DFT results

compound, case, functional, remark, result
2×1 Si(001) surface (clean except at the reaction site), "band of the Si-Si stretch of SiH2 bonded to two Si (mixed with the motion of the slab's own bonds; the higher in wavenumber of 2 such; one mode per cell) at the reacting site before the step SiH2* → Si* + H2(g) (bridging the two atoms of one dimer (Si and Si)), simulation cell of 2.4 nm²", rev-vdW-DF2, -, vibrational frequency in the harmonic approximation 494 cm^-1
"hydroxylated monoclinic HfO2(-111), with 2.3 terminal OH and 2.3 bridging OH per nm²", "band of the bend of OH bonded to two Hf (the lower in wavenumber of 2 such; one mode per cell) at the reacting site before the step OH* + aniline → NHPh* + H2O, 1.3 nm² cell", r2SCAN+rVV10, such values missed their lab check in r2SCAN+rVV10, vibrational frequency in the harmonic approximation 943 cm^-1; harmonic frequency of the deuterated isotopologue (D replacing H) 686 cm^-1